compound	case	functional	volume [Å³ per atom]
rocksalt MgSe	under uniaxial strain of +3.6% in the [001] direction	r2SCAN+D3(BJ)	20.5